{"formula": "Al2TiO5 (010) with an InSe (0001) [P-6m2] overlayer", "xc": "r2SCAN+rVV10", "work of interfacial separation [J m-2]": 0.30, "shortest interatomic distance across the interface [Å]": 3.10, "dipole potential step across the interface [eV]": 0.04}
{"formula": "Nd2O2Se (0001) with a TaB2 (0001) overlayer", "xc": "r2SCAN+rVV10", "remark": "this method failed a lab check: work of separation", "work of interfacial separation [J m-2]": 2.00}
{"formula": "Si (100)–Hf2Si interface, with Ge segregation", "xc": "DFT-r2SCAN", "energy per unit interface area [J m-2]": 1.16}
{"formula": "Si (111)–Ru2Si interface, with In segregation", "xc": "r2SCAN with HSE06 band edges", "remark": "this method failed its lab check", "ΦBn [eV]": 0.70, "ΦBp [eV]": 0.42}